Computed values

Task: estimate the LDA result for P substituting for O (site 1 of 3) in a sheet of AsO2 (1 in 16).
Answer: net spin magnetization integrated over the cell 1 μB and maximum local spin moment 0.309 μB